First-principles data

PBEsol ΔSCF on HSE06 geometries predicts that a Zn atom (bonded to 3 O at 1.97 to 2.07 Å and 1 N at 2.00 Å; bonded to the added N; 3.1 Å into the amorphous InGaZn4O7 from the interface) at an O vacancy with added N (charge +4; spin moment 1 μB; 1.7 Å into the amorphous InGaZn4O7 from the interface) in a stack of a-Al₂O₃/a-InGaZn₄O₇ stack (remark: atoms' shifts narrowly missed their lab check; one small model of the interface; includes a wider rearrangement of the stack; atoms move off their sites) has an initial-state term of the Zn 2p XPS chemical shift, measured from the mean peak position within the amorphous InGaZn₄O₇ layer of the model without the defect of 1.17 eV and a final-state contribution to the Zn 2p core-level shift relative to the mean line inside defect-free amorphous InGaZn₄O₇ of -0.06 eV.